crystal & symmetry & functional & remark & result \\
\hline
PdPm$_{2}$BaO$_{5}$ & #127 & r2SCAN shifted to the HSE06 gap & 4f levels left out & E$_{onset}$ (direct absorption, α = 1/μm) 4.15 eV; calculated excess of the optical onset over the energy gap 0.09 eV; E$_{onset}$ (direct absorption, α = 10/μm) 4.28 eV; direct absorption coefficient at 589 nm 0.00 per μm; theoretical maximum power conversion efficiency of a 0.5 μm thick solar cell from direct absorption 0.0 % \\
CuNi$_{2}$Sc$_{5}$ & #140 & r2SCAN & - & average Bader charge of Sc 1.31 e; average Bader charge of Ni -2.13 e; average Bader charge of Cu -2.18 e \\